| crystal | system | functional | remark | electric quadrupole interaction constant C_Q(⁶⁷Zn) [MHz] |
|---|---|---|---|---|
| underdense amorphous InGaZnO4 of density 5.53 g/cm³ | Zn atom (bonded to 4 O; 3.56 Å from the defect) at interstitial H (charge -1; as H on metal; nearest metals Ga at 1.5 Å, Ga at 2.5 Å, Ga at 2.6 Å, Zn at 3.2 Å and Ga at 3.4 Å) | LAK on r2SCAN geometries | such values missed their lab check; a learned potential made the glass; usually not the lowest form at this charge; includes a lasting rearrangement of the glass | -19.1 |